First-principles data

Crystal, Symmetry, Method, Remark, Result, expt.
perovskite KNiF3, Pm-3m, r2SCAN+U, -, largest atomic moment 1.74 μB; magnetisation 0.00 T; lead of parallel spins over the best other order -72 meV per magnetic atom, "ordered moment 1.9 μB (perovskite, for Ni, neutron diffraction)"
orthorhombic Ga2O4V, Imma, r2SCAN+U, -, largest atomic moment 2.15 μB; magnetisation 0.00 T; size of the spin polarisation at Fermi level 0.00 %; lead of parallel spins over the best other order -119 meV per magnetic atom, -
tetragonal AgF6FeRb, I-4m2, r2SCAN+U, the magnetic order is undecided, largest atomic moment 3.95 μB; magnetisation 0.00 T; lead of parallel spins over the best other order 0.0 meV per magnetic atom, -
monoclinic CoMnO4Zn2, Pc, r2SCAN+U, -, largest atomic moment 3.98 μB; magnetisation 0.00 T; lead of parallel spins over the best other order -94 meV per magnetic atom, -